With r2SCAN+rVV10, we obtain for the (110) surface plane of GaBi<sub>3</sub>S<sub>6</sub> in Cmc2<sub>1</sub>, no. 36 (outermost layer S, subsurface Bi, S and S) a surface energy γ of 0.43 J/m^2.

With r2SCAN, we obtain for the (101) surface of Ba2CaWO6 in I4/m (ending in half a plane of Ca over BaO) a surface energy γ of 1.17 J/m^2.

With r2SCAN, we obtain for the (010) surface plane of Al<sub>2</sub>SiO<sub>4</sub>F<sub>2</sub> in Pnma, no. 62 (outermost layer F, subsurface AlO) a surface energy γ of 1.10 J/m^2.

With r2SCAN+rVV10, we obtain for the (01-1) surface plane of C<sub>14</sub>H<sub>6</sub>K<sub>2</sub>O<sub>18</sub>Tb<sub>2</sub> in P-1, no. 2 (outermost layer H (out of HO), subsurface a half-occupied layer of H, K, O, O (out of HO) and H) a surface energy γ of 0.37 J/m^2.

Calculations on the (001) surface plane of ε-SnAg<sub>3</sub> (outermost layer 2 Ag, subsurface AgSn) with r2SCAN yield a surface energy γ of 0.68 J/m^2.

Calculations on the (101) surface of Ti4NiIr3 in I4/mmm (ending in half a plane of Ni over Ti) with r2SCAN yield a surface energy γ of 2.15 J/m^2.

With r2SCAN, we obtain for the (001) surface plane of Mo<sub>3</sub>Sc<sub>2</sub>Ge<sub>4</sub> in Pnma, no. 62 (outermost layer a half-occupied layer of Mo, subsurface 2 Ge, Ge, Mo<sub>2</sub>Ge, 2 Sc, 2 Sc, Mo<sub>2</sub>Ge, Ge, 2 Ge, 2 Mo and 2 Ge) a surface energy γ of 1.93 J/m^2.

Calculations on the (1-11) surface of C3H9AsN6O4 in P-1 (ending in H over O) with r2SCAN+rVV10 yield a surface energy γ of 0.18 J/m^2.

With r2SCAN+U, we obtain for the (10-11) surface of BaMn2F6 in P-31m (ending in F over F and Mn) a surface energy γ of 0.43 J/m^2.

Calculations on the (10-2) surface plane of Pb<sub>2</sub>NbO<sub>8</sub>Se<sub>2</sub>Cl in P2<sub>1</sub>, no. 4 (outermost layer O (out of OSe), subsurface Se (out of OSe) and O) with r2SCAN yield a surface energy γ of 0.30 J/m^2.

Calculations on the (001) surface of Ca2Fe(PO4)2·4H2O in P-1 (ending in O over OH) with r2SCAN+U yield a surface energy γ of 0.51 J/m^2.

Calculations on the (103) surface plane of Zn<sub>2</sub>Pd<sub>3</sub>Nb in P4/mmm, no. 123 (outermost layer Zn2Pd3Nb, subsurface Zn2Pd3Nb) with r2SCAN yield a surface energy γ of 1.65 J/m^2.

With r2SCAN, we obtain for the (001) surface of Ti8GaC4 in I4/m (ending in Ti8GaC4 over Ti8GaC4) a surface energy γ of 2.83 J/m^2.

With r2SCAN, we obtain for the (010) surface plane of Al<sub>2</sub>PtCe in Cmcm, no. 63 (outermost layer Ce, subsurface 2 Al) a surface energy γ of 1.15 J/m^2.

With r2SCAN, we obtain for the (100) surface plane of Ag<sub>2</sub>Ba<sub>5</sub> in C2/c, no. 15 (outermost layer a half-occupied layer of Ba, subsurface Ba and Ag) a surface energy γ of 0.40 J/m^2.

With r2SCAN+U, we obtain for the (100) surface plane of NiCu<sub>2</sub>O<sub>3</sub> in Pmmn, no. 59 (outermost layer NiCu2O3, subsurface NiCu2O3) a surface energy γ of 1.16 J/m^2.

Calculations on the (100) surface of Zr2N in P42/mnm (ending in Zr over N) with r2SCAN yield a surface energy γ of 2.55 J/m^2.

With r2SCAN+U, we obtain for the (01-12) surface plane of MoCoF<sub>6</sub> in R-3, no. 148 (outermost layer a half-occupied layer of F, subsurface 2 F and CoMo) a surface energy γ of 0.34 J/m^2.

Calculations on the (0001) surface of La3ZrSb5 in P63/mcm (ending in half a plane of ZrSb2 over La3Sb3) with r2SCAN+rVV10 yield a surface energy γ of 1.08 J/m^2.

With r2SCAN, we obtain for the (221) surface plane of In<sub>2</sub>Au<sub>4</sub>Pd in Cmmm, no. 65 (outermost layer In2Au4Pd, subsurface In2Au4Pd) a surface energy γ of 0.79 J/m^2.

Calculations on the (11-20) surface plane of GaCa<sub>3</sub>Na<sub>3</sub>P<sub>4</sub> in P6<sub>3</sub>mc, no. 186 (outermost layer Na (out of NaCaP), subsurface CaP (out of NaCaP) and NaCaGaP<sub>2</sub>) with r2SCAN yield a surface energy γ of 0.62 J/m^2.

Calculations on the (20-1) surface of Ba8V7O22 in C2/m (ending in 2 O (out of BaO2) over BaO, VO, Ba (out of BaO2) and O) with r2SCAN+U yield a surface energy γ of 0.98 J/m^2.

Calculations on the (71-1) surface plane of TiAl<sub>4</sub>O<sub>8</sub> in C2/m, no. 12 (outermost layer TiAl4O8, subsurface TiAl4O8) with r2SCAN yield a surface energy γ of 1.79 J/m^2.

With r2SCAN, we obtain for the (010) surface of La5Ni6In11 in Cmmm (ending in 3 In over In) a surface energy γ of 0.86 J/m^2.

Calculations on the (110) surface plane of InCuS<sub>2</sub> in Pna2<sub>1</sub>, no. 33 (outermost layer CuS, subsurface S) with r2SCAN yield a surface energy γ of 0.63 J/m^2.

With r2SCAN, we obtain for the (2-1-11) surface of Ti6ON2 in P-31m (ending in 3 Ti over ON2) a surface energy γ of 1.88 J/m^2.

With r2SCAN, we obtain for the (101) surface of CaSeO4 in I41/a (ending in Ca over O) a surface energy γ of 0.65 J/m^2.

Calculations on the (010) surface plane of Bi<sub>2</sub>MgBa<sub>2</sub> in Cmc2<sub>1</sub>, no. 36 (outermost layer Ba, subsurface Bi) with r2SCAN+rVV10 yield a surface energy γ of 0.62 J/m^2.

With r2SCAN, we obtain for the (001) surface plane of B19 IrW in Pmma, no. 51 (outermost layer Ir, subsurface W) a surface energy γ of 2.69 J/m^2.

With r2SCAN, we obtain for the (001) surface plane of InPt<sub>5</sub>Sc<sub>4</sub> in P4/mmm, no. 123 (outermost layer a half-occupied layer of In, subsurface Pt) a surface energy γ of 1.10 J/m^2.

With r2SCAN, we obtain for the (010) surface plane of In<sub>2</sub>PdLa in Cmcm, no. 63 (outermost layer La, subsurface 2 In) a surface energy γ of 0.84 J/m^2.

Calculations on the (010) surface plane of TiHfO<sub>4</sub> in Cmmm, no. 65 (outermost layer O, subsurface HfTiO<sub>2</sub>) with r2SCAN yield a surface energy γ of 0.99 J/m^2.